{"formula": "quartz (silicon(IV) oxide)", "sg": "#154", "case": "Sn_Si–O_i center, charge 0, C1 symmetry, atom: the defect's O, with 1 O and 1 Sn as neighbours", "xc": "r²SCAN", "on-site force constant (stiffest axis, with all other atoms held) [eV/Å²]": 24.2, "on-site force constant (middle axis, with all other atoms held) [eV/Å²]": 21.4, "on-site force constant (softest axis, with all other atoms held) [eV/Å²]": 1.30}
{"formula": "4H-SiC", "sg": "P63mc", "case": "O on C's site next to P on C's site, 4H polytype, charge +1, C1 symmetry, atom: the defect's O, with 2 Si as neighbours", "xc": "r²SCAN", "on-site force constant (stiffest axis, with all other atoms held) [eV/Å²]": 36.3, "on-site force constant (middle axis, with all other atoms held) [eV/Å²]": 9.98, "on-site force constant (softest axis, with all other atoms held) [eV/Å²]": 6.30}